Crystal, Symmetry, Case, Functional, Remark, Result
HZO (HfZrO4), P-1, "point defect Pt_Hf, ordered phase of the alloy", r²SCAN with HSE06 band edges, "spin-orbit coupling matters here, and is left out; less sure for a partly filled d or f shell; the host's gap may be too narrow", trap level E_t − E_v (0/+1) 0.97 eV; donor ionization energy (0/+1) 4.41 eV; trap level E_t − E_v (-2/0) 2.94 eV; trap depth E_c − E_t (-2/0) 2.44 eV; trap level E_t − E_v (-4/-2) 4.54 eV; trap depth E_c − E_t (-4/-2) 0.84 eV
4H-silicon carbide, -, "(N_C + V_C) complex, one C(h) and one C(k) site, total magnetic moment 0 μB in charge state +1 and 1 μB in charge state 0, metastable configuration for charge +1", HISS, this method missed its lab check, trap level E_t − E_v (0/+1) 1.98 eV; donor ionization energy (0/+1) 1.70 eV